crystal	system	theory	remark	log10 of the site-normalized backward rate constant in s⁻¹ at unit coverages, 300 °C
SiH decomposition (SiH* → H* + Si*) over O-modified Mo(110) with 10.7 O adatoms per nm²	slab area 1.12 × 10⁻¹⁴ cm² per cell	harmonic transition-state theory on optB88-vdW//rev-vdW-DF2	the same calculation in rev-vdW-DF2 missed its lab check on clean surfaces' barriers; the layer rearranges into a lower form than its reference; the layer has a lower arrangement that the search missed; the barrier may be far too high, as the path may not begin at the reactant's lowest pose; the layer rearranges into a higher form than its reference, and a lower one may exist; the saddle is mainly another motion than the bond's breaking	9.7
Ti(N(CH$_{3}$)$_{2}$)2Cl$_{2}$* + Al(C$_{2}$H$_{5}$)$_{2}$* → Ti(N(CH$_{3}$)$_{2}$)2Cl* + Al(C$_{2}$H$_{5}$)$_{2}$Cl* on the Al-terminated γ-TiAl(110) surface	-	harmonic transition-state theory on rev-vdW-DF2	this method missed its lab check on barriers; a reactant or product has no intact minimum	8.1
dissociation of adsorbed AlClI$_{3}$ into adsorbed AlI$_{3}$ and Cl on the Al/Co-terminated CoAl(110) surface	-	harmonic transition-state theory on optB88-vdW//rev-vdW-DF2	the same calculation in rev-vdW-DF2 missed its lab check on barriers; an adsorbate has partly split; a lower path, on which other bonds change too, may exist; the saddle is mainly another motion than the bond's breaking	-0.3
surface reaction RuCl(CO)$_{3}$(ads) + AlH$_{3}$Cl(ads) → RuHCl(CO)$_{3}$(ads) + AlH$_{2}$Cl(ads) on Ru(0001)	-	harmonic transition-state theory on optB88-vdW//rev-vdW-DF2	the same calculation in rev-vdW-DF2 missed its lab check on barriers; a ligand is bound by another atom than usual; only an estimate, as no saddle converged	8.8